According to RPBE on r2SCAN geometries, Cd in solid solution in NiSi2 in Fm-3m (rich limits from the elemental reference phases or the onset of spontaneous vacancy formation, neglecting secondary compound phases) (remark: not checked against measurements) has a Q_int (equilibrium, Ni-rich, from the most stable site) of 5.67 eV and a Q_int (equilibrium, Si-rich, from the most stable site) of 5.20 eV.

According to DFT-r2SCAN, dissolved Mo in Nb4N3 in I4/mmm (rich limits set by the pure elements or spontaneous vacancies, ignoring other compounds) (remark: not checked against measurements; this route is in doubt) has a Q_int (equilibrium, Nb-rich, from the most stable site) of 8.79 eV and a Q_int (equilibrium, N-rich, from the most stable site) of 10.42 eV.

At the DFT-r2SCAN level, Ge in solid solution in WN in Pm-3m (rich limits from the elemental reference phases or the onset of spontaneous vacancy formation, neglecting secondary compound phases) (remark: not checked against measurements) shows a Q_int (equilibrium, W-rich, from the most stable site) of 5.23 eV and a Q_int (equilibrium, N-rich, from the most stable site) of 5.23 eV.

At the PBEsol on r2SCAN geometries level, dissolved Ge in Mo3Si in Pm-3n (rich limits set by the pure elements or spontaneous vacancies, ignoring other compounds) (remark: not checked against measurements; this route is in doubt) shows a Q_int (equilibrium, Mo-rich, from the most stable site) of 8.26 eV and a Q_int (equilibrium, Si-rich, from the most stable site) of 6.78 eV.

According to PBEsol on r2SCAN geometries, dissolved Cr in CoSi2 in Fm-3m (rich limits set by the pure elements or spontaneous vacancies, ignoring other compounds) (remark: not checked against measurements) has a Q_int (equilibrium, Co-rich, from the most stable site) of 3.23 eV and a Q_int (equilibrium, Si-rich, from the most stable site) of 3.23 eV.

According to PBEsol on r2SCAN geometries, Fe in solid solution in MoSi2 in I4/mmm (rich limits from the elemental reference phases or the onset of spontaneous vacancy formation, neglecting secondary compound phases) (remark: not checked against measurements; may not be converged with the cell's size; this route is in doubt) has a Q_int (equilibrium, Mo-rich, from the most stable site) of 4.59 eV and a Q_int (equilibrium, Si-rich, from the most stable site) of 6.39 eV.

According to DFT-r2SCAN, Mg in solid solution in ZrSi2 in Cmcm (rich limits from the elemental reference phases or the onset of spontaneous vacancy formation, neglecting secondary compound phases) (remark: not checked against measurements) has a Q_int (equilibrium, Zr-rich, from the most stable site) of 4.70 eV and a Q_int (equilibrium, Si-rich, from the most stable site) of 3.91 eV.

At the PBEsol on r2SCAN geometries level, In in solid solution in TaN in P-6m2 (rich limits from the elemental reference phases or the onset of spontaneous vacancy formation, neglecting secondary compound phases) (remark: not checked against measurements) shows a Q_int (equilibrium, Ta-rich, from the most stable site) of 13.44 eV and a Q_int (equilibrium, N-rich, from the most stable site) of 16.11 eV.

At the PBEsol on r2SCAN geometries level, dissolved Fe in Zr in P63/mmc (remark: the same calculation in r2SCAN missed its lab check) shows a Q_int (equilibrium, from the most stable site) of 0.36 eV.

At the optB86b-vdW on r2SCAN geometries level, Li in solid solution in Ta4N5 in I4/m (rich limits from the elemental reference phases or the onset of spontaneous vacancy formation, neglecting secondary compound phases) (remark: not checked against measurements; this route is in doubt) shows a Q_int (equilibrium, Ta-rich, from the most stable site) of 5.53 eV and a Q_int (equilibrium, N-rich, from the most stable site) of 6.36 eV.

At the RPBE on r2SCAN geometries level, Pt in solid solution in ZrC in Fm-3m (rich limits from the elemental reference phases or the onset of spontaneous vacancy formation, neglecting secondary compound phases) (remark: not checked against measurements) shows a Q_int (equilibrium, Zr-rich, from the most stable site) of 5.78 eV and a Q_int (equilibrium, C-rich, from the most stable site) of 5.10 eV.

According to PBEsol on r2SCAN geometries, Zn in solid solution in Ti in P6_3/mmc (remark: the same calculation in r2SCAN missed its lab check) has a Q_int (equilibrium, from the most stable site) of 2.69 eV.

At the RPBE on r2SCAN geometries level, dissolved Mn in TiSi in Pnma (rich limits set by the pure elements or spontaneous vacancies, ignoring other compounds) (remark: not checked against measurements) shows a Q_int (equilibrium, Ti-rich, from the most stable site) of 3.67 eV and a Q_int (equilibrium, Si-rich, from the most stable site) of 3.85 eV.

At the DFT-r2SCAN level, Be in solid solution in Ni3Si in Pm-3m (rich limits from the elemental reference phases or the onset of spontaneous vacancy formation, neglecting secondary compound phases) (remark: not checked against measurements) shows a Q_int (equilibrium, Ni-rich, from the most stable site) of 3.71 eV and a Q_int (equilibrium, Si-rich, from the most stable site) of 3.97 eV.

At the PBEsol on r2SCAN geometries level, Rh in solid solution in ZrB2 in P6/mmm (rich limits from the elemental reference phases or the onset of spontaneous vacancy formation, neglecting secondary compound phases) (remark: not checked against measurements; may not be converged with the cell's size; this route is in doubt) shows a Q_int (equilibrium, Zr-rich, from the most stable site) of 7.71 eV and a Q_int (equilibrium, B-rich, from the most stable site) of 8.86 eV.

At the DFT-r2SCAN level, Pt in solid solution in IrSi in Pnma (rich limits from the elemental reference phases or the onset of spontaneous vacancy formation, neglecting secondary compound phases) (remark: not checked against measurements) shows a Q_int (equilibrium, Ir-rich, from the most stable site) of 3.80 eV and a Q_int (equilibrium, Si-rich, from the most stable site) of 5.26 eV.

At the PBEsol on r2SCAN geometries level, Cd in solid solution in TaC in Fm-3m (rich limits from the elemental reference phases or the onset of spontaneous vacancy formation, neglecting secondary compound phases) (remark: not checked against measurements) shows a Q_int (equilibrium, Ta-rich, from the most stable site) of 10.58 eV and a Q_int (equilibrium, C-rich, from the most stable site) of 11.01 eV.

At the PBEsol on r2SCAN geometries level, Ag in solid solution in HfB2 in P6/mmm (rich limits from the elemental reference phases or the onset of spontaneous vacancy formation, neglecting secondary compound phases) (remark: not checked against measurements; may not be converged with the cell's size; this route is in doubt) shows a Q_int (equilibrium, Hf-rich, from the most stable site) of 10.20 eV and a Q_int (equilibrium, B-rich, from the most stable site) of 11.67 eV.

At the RPBE on r2SCAN geometries level, Ir in solid solution in Ti2N in P4_2/mnm (rich limits from the elemental reference phases or the onset of spontaneous vacancy formation, neglecting secondary compound phases) (remark: not checked against measurements; a lower, disordered structure isn't counted; this route is in doubt) shows a Q_int (equilibrium, Ti-rich, from the most stable site) of 2.12 eV and a Q_int (equilibrium, N-rich, from the most stable site) of 3.90 eV.

According to RPBE on r2SCAN geometries, Ag in solid solution in Nb in Im-3m (remark: the same calculation in r2SCAN missed its lab check) has a Q_int (equilibrium, from the most stable site) of 3.85 eV.

At the DFT-r2SCAN level, Os in solid solution in MoN in Pnma (rich limits from the elemental reference phases or the onset of spontaneous vacancy formation, neglecting secondary compound phases) (remark: not checked against measurements; the perfect host can distort, which makes this less sure; this route is in doubt) shows a Q_int (equilibrium, Mo-rich, from the most stable site) of 8.78 eV and a Q_int (equilibrium, N-rich, from the most stable site) of 9.80 eV.

According to RPBE on r2SCAN geometries, Au in solid solution in MoC in P-6m2 (rich limits from the elemental reference phases or the onset of spontaneous vacancy formation, neglecting secondary compound phases) (remark: not checked against measurements) has a Q_int (equilibrium, Mo-rich, from the most stable site) of 8.58 eV and a Q_int (equilibrium, C-rich, from the most stable site) of 8.95 eV.

According to RPBE on r2SCAN geometries, Os in solid solution in Ta2C in P-3m1 (rich limits from the elemental reference phases or the onset of spontaneous vacancy formation, neglecting secondary compound phases) (remark: not checked against measurements; a lower, disordered structure isn't counted; this route is in doubt) has a Q_int (equilibrium, Ta-rich, from the most stable site) of 7.63 eV and a Q_int (equilibrium, C-rich, from the most stable site) of 8.62 eV.

At the RPBE on r2SCAN geometries level, Ti in solid solution in RhSi in Pnma (rich limits from the elemental reference phases or the onset of spontaneous vacancy formation, neglecting secondary compound phases) (remark: not checked against measurements) shows a Q_int (equilibrium, Rh-rich, from the most stable site) of 3.46 eV and a Q_int (equilibrium, Si-rich, from the most stable site) of 3.45 eV.